Calculated properties

amorphous HfO2 with 6.7 OH per nm², reaction O-H* + Hf(MeCp)2Me(OMe) → O-Hf(MeCp)2Me* + MeOH (Hf(MeCp)2Me(OMe) = methoxo(methyl)bis(methylcyclopentadienyl)hafnium), 1.19 nm² cell
functional: ωB97M-V//r²SCAN+rVV10
remark: r2SCAN+rVV10 missed its lab check on barriers; a lower path may exist; one patch of a glass that a learned potential made
activation barrier (from the adsorbed state): 0.92 eV
transition-state energy (relative to the separated reactants): -0.75 eV

tetragonal (P42/nmc) ZrO2 with Y on 12.5% of the cation sites and compensating vacancies on 3.12% of the O sites, clamped to the polar phase's (111) plane at -2% biaxial strain, in its own lowest orientation, one quasi-random Zr28Y4O62 cell
functional: HSE06 on r²SCAN+rVV10 geometries
remark: not checked against measurements
calculated band gap (counting any defect levels): 5.55 eV

oxygen vacancy in amorphous In–Ga–O (In:Ga = 1:1), structure 7, 180 atoms per cell, E<sub>F</sub> = E<sub>C</sub>, μ = ½E(O<sub>2</sub>)
functional: r²SCAN
remark: a learned potential made the glass; not checked against measurements; corrected for the glass's own relaxation
lowest formation energy plus long-range migration barrier (charge +2): 3.13 eV

gaseous CF3CH2CHF2, name: 1,1,1,3,3-pentafluoropropane
functional: PBE0-D3(BJ)//ωB97X-D3(BJ)
remark: not checked against measurements; the ion is at best metastable
adiabatic electron affinity (the anion is rearranged): -0.31 eV
anion vertical detachment energy (the anion is rearranged): 2.13 eV